First-principles data

glassy Si–As–Te–Se (9 at.% Si, 34 at.% As, 17.1 at.% Te and 39.9 at.% Se) by r2SCAN+D3 (remark: a learned potential made the glass) -> energy of formation -0.071 eV per atom
glassy Mg<sub>0.55</sub>Si<sub>0.32</sub>Al<sub>0.13</sub>O<sub>x</sub> by r²SCAN (remark: a learned potential made the glass) -> energy of formation -2.940 eV per atom
amorphous La54Si39Ta7 oxynitride with 14% N by r²SCAN (remark: a learned potential made the glass) -> energy of formation -3.111 eV per atom
glassy Ge–Sb–Te–Se (34 at.% Ge, 16 at.% Sb, 42 at.% Te and 8 at.% Se) by r2SCAN+D3 (remark: a learned potential made the glass) -> energy of formation 0.012 eV per atom
glassy Ge–Sb–S (35 at.% Ge, 12 at.% Sb and 53 at.% S) by r2SCAN+D3 (remark: a learned potential made the glass) -> energy of formation -0.191 eV per atom
glassy Si-La-Sr-O-N (cation ratio Si:La:Sr = 55:25:20, N/(N+O) = 0.19) by r²SCAN (remark: a learned potential made the glass) -> energy of formation -2.840 eV per atom
glassy Ge–Sb–Se (13 at.% Ge, 23 at.% Sb and 64 at.% Se) by r2SCAN+D3 (remark: a learned potential made the glass) -> energy of formation -0.190 eV per atom
glassy Al<sub>0.59</sub>Y<sub>0.35</sub>Si<sub>0.06</sub>O<sub>x</sub> by r²SCAN (remark: a learned potential made the glass) -> energy of formation -3.359 eV per atom
amorphous Al48Si40Sc6Ti6 oxynitride with 30% N by r²SCAN (remark: a learned potential made the glass) -> energy of formation -2.464 eV per atom
amorphous Ge19Si15Se66 by r2SCAN+D3 (remark: a learned potential made the glass) -> energy of formation -0.277 eV per atom
glassy Si<sub>0.75</sub>Al<sub>0.16</sub>Y<sub>0.09</sub>O<sub>x</sub> by r²SCAN (remark: a learned potential made the glass) -> energy of formation -3.001 eV per atom
glassy Si-Y-Ta-O-N (cation ratio Si:Y:Ta = 85:10:5, N/(N+O) = 0.21) by r²SCAN (remark: a learned potential made the glass) -> energy of formation -2.521 eV per atom
glassy Si<sub>0.45</sub>La<sub>0.36</sub>Ta<sub>0.19</sub>O<sub>x</sub> by r²SCAN (remark: a learned potential made the glass) -> energy of formation -3.237 eV per atom
glassy Si<sub>0.44</sub>Ta<sub>0.32</sub>Y<sub>0.24</sub>O<sub>x</sub> by r²SCAN (remark: a learned potential made the glass) -> energy of formation -3.126 eV per atom
glassy Si<sub>0.51</sub>Y<sub>0.35</sub>Al<sub>0.14</sub>O<sub>x</sub> by r²SCAN (remark: a learned potential made the glass) -> energy of formation -3.261 eV per atom
glassy Si-Y-Ti-O-N (cation ratio Si:Y:Ti = 48:45:7, N/(N+O) = 0.15) by r²SCAN (remark: a learned potential made the glass) -> energy of formation -3.040 eV per atom
glassy Si<sub>0.58</sub>La<sub>0.42</sub>O<sub>x</sub> by r²SCAN (remark: a learned potential made the glass) -> energy of formation -3.285 eV per atom
glassy Ge–Si–Te (11 at.% Ge, 10 at.% Si and 79 at.% Te) by r2SCAN+D3 (remark: a learned potential made the glass) -> energy of formation 0.061 eV per atom
glassy SiTaO<sub>x</sub> (Si:Ta = 95:5) by r²SCAN (remark: a learned potential made the glass) -> energy of formation -2.913 eV per atom
glassy Ge–Si–Sb–Te–Se (32 at.% Ge, 16 at.% Si, 7 at.% Sb, 23.4 at.% Te and 21.6 at.% Se) by r2SCAN+D3 (remark: a learned potential made the glass) -> energy of formation -0.024 eV per atom
glassy Si–As–Te–Se (10 at.% Si, 21 at.% As, 26.2 at.% Te and 42.8 at.% Se) by r2SCAN+D3 (remark: a learned potential made the glass) -> energy of formation -0.083 eV per atom
glassy Ge–Si–Se (26 at.% Ge, 7 at.% Si and 67 at.% Se) by r2SCAN+D3 (remark: a learned potential made the glass) -> energy of formation -0.226 eV per atom
amorphous La58Si42 oxide by r²SCAN (remark: a learned potential made the glass) -> energy of formation -3.423 eV per atom
amorphous La52Si48 oxynitride with 32% N by r²SCAN (remark: a learned potential made the glass) -> energy of formation -2.717 eV per atom